Computed values

At the PBE0-D3(BJ)/SMD//B3LYP-D4 level, the ring-opening reaction between aqueous OH⁻ and the strained-SiO₂ model compound Si(OH)₂O(SiH₂O)₂ via Si–O scission at Si(OH)₂-O (3 further explicit waters, etchant at 1 mol/L, associative path) (remark: this method missed its lab check) shows a free energy of activation ΔG_act (25 °C, max. rise from reactants or any prior minimum) of 60.9 kJ mol⁻¹ and a log10 of the reaction rate per bond in 1/s from the Eyring equation at 25 °C with 1 M etchant of 2.1.